First-principles data

[HSE06] Sm3TmO6 (samarium thulium oxide) (R-3) (remark: 4f levels left out): calculated VBM–CBM gap = 5.61 eV
[r²SCAN+rVV10] K2SnSe3 (potassium tin selenide) (Cmce): volumetric mass density = 4.09 g/cc, ΔE vs. competing phases = -9 meV/atom, cohesive energy per atom = 3.29 eV/atom; vs measured: K2SnSe3 (triclinic, P-1): density = 3.53 g/cm³ (single crystal, calculated from X-ray cell)
[r²SCAN+rVV10] FeIn3Al8Sb12 (iron indium aluminum antimonide) (P1), (11-1)-oriented surface: surface energy σ = 0.78 J m-2
[r²SCAN+rVV10] MgCd4Te5 (P3m1), (11-21) surface: surface energy σ = 0.40 J m-2
[r2SCAN] BaPd2S4 (P21/m): volumetric mass density = 5.05 g/cc, ΔE vs. competing phases = -24 meV/atom, cohesive energy per atom = 4.16 eV/atom
[r2SCAN] Sc-Fe-Pd compound ScFePd6 (Fm-3m): calculated VBM–CBM gap = 0.00 eV
[r²SCANh] Zn7PdIn16O32 (zinc palladium indium oxide) (P-43m) (remark: the magnetic order is undecided): magnetization M = 0.04 μB/atom
[r2SCAN] Mn-Fe-Al compound Mn3FeAl4 (P4/mmm): magnetization M = 0.07 μB/atom
[r2SCAN] Ti6Ga2C (titanium gallium carbide) (P4/mmm): elongation of the equilibrium crystal habit = 1, flatness of the equilibrium crystal habit = 1, area fraction of the dominant facet family in the Wulff shape = 29 %, weighted surface energy γ̄ (Wulff shape) = 2.04 J m-2, formation energy at a particle size of 5 nm = -0.293 eV/atom, degree of sphericity of the equilibrium crystal habit = 0.95
[r²SCAN+rVV10] BaSiN2 (Cmce): magnetization M = 0.00 μB/atom
[r²SCAN+U] Mg2MnNb2O8 (magnesium manganese niobium oxide) (C2/c), (001)-oriented surface: surface energy σ = 1.14 J m-2
[LDA against the same mixture relaxed again] AlGeO3 (P-31m), compare: mixture: formation energy with respect to competing phases (LDA) = 26 meV/atom
[r2SCAN] Cs-Ag-Bi compound Cs3Ag3Bi2 (R-3m): bulk modulus = 16 GPa
[r2SCAN] α-SrSiO3 (C2/c), neutral O vacancy, μ_O at the O-rich limit: defect formation energy = 5.84 eV
[r²SCAN, against HSE06's band edges] α-PbO2-type SnO2 (Pbcn), Sn-site Mo: depth ΔE of the deepest defect level from the closer of Ec and Ev = 1.09 eV
[r²SCAN+rVV10] Ba-In compound BaIn4 (I4/mmm): volumetric mass density = 6.68 g/cc, ΔE vs. competing phases = -52 meV/atom, cohesive energy per atom = 3.08 eV/atom, N(EF) = 0.19 per eV per atom